* reaction CHCHCHCCH* → CHCHCH* + CHC* on Si-terminated IrSi(011) (axes b < a < c): RPBE//rev-vdW-DF2 (remark: not checked against measurements) ΔE_rxn (species adsorbed separately) 0.30 eV
* 2×1 reconstruction of the clean Si(001) surface, reaction Ga(C2H5)3(g) → Ga(C2H5)2* + C2H5* (dissociative adsorption; the two halves go to facing atoms of two dimer rows) at whichever two nearby dimer atoms give the lowest path (bare Si and bare Si), A = 2.36 nm² per surface cell: HSE06-D3(BJ)//r2SCAN+rVV10 (remark: not checked against measurements; a state with two lone dangling bonds may have a lower, spin-polarized form) product energy referenced to the separated reactants -2.99 eV